Computed values

With r2SCAN+rVV10 with HSE06 band edges, we obtain for Ag2SiS3 (10-1) [P21/c] covered by ZnO (0001)A [P63mc] a valence offset (film less substrate) of -1.13 eV and a conduction offset (film less substrate) of -1.12 eV.

Calculations on P63mc CdS(10-10) on Pa-3 MgSe2(100) with r2SCAN+rVV10 with HSE06 band edges yield a valence offset (film less substrate) of -0.530 eV and a conduction offset (film less substrate) of -1.00 eV.

Calculations on LiZnN (110) [F-43m] covered by NaBr (110) [Fm-3m] with r2SCAN+rVV10 with HSE06 band edges yield a valence offset (film less substrate) of -2.60 eV and a conduction offset (film less substrate) of 0.841 eV.

With r2SCAN+rVV10 with HSE06 band edges, we obtain for Fm-3m NaF(100) on Immm K2PtS2(001) a valence offset (film less substrate) of -5.03 eV and a conduction offset (film less substrate) of 1.40 eV.

With r2SCAN+rVV10 with HSE06 band edges, we obtain for R-3c AlF3(10-14) on Pm-3m KZnF3(110) a valence offset (film less substrate) of -2.06 eV and a conduction offset (film less substrate) of 2.31 eV.

With r2SCAN+rVV10 with HSE06 band edges, we obtain for MoTe2 (0001) [P63/mmc] covered by La4Ti3O12 (0001) [R-3] a valence offset (film less substrate) of -1.03 eV and a conduction offset (film less substrate) of 2.25 eV.

With r2SCAN+rVV10 with HSE06 band edges, we obtain for NaRhO2 (10-14) [R-3m] covered by NaF (100) [Fm-3m] a valence offset (film less substrate) of -4.56 eV and a conduction offset (film less substrate) of 1.03 eV.

Calculations on Ca4P2O (001) [I4/mmm] covered by BaS (100) [Fm-3m] with r2SCAN+rVV10 with HSE06 band edges yield a valence offset (film less substrate) of -1.33 eV and a conduction offset (film less substrate) of -0.298 eV.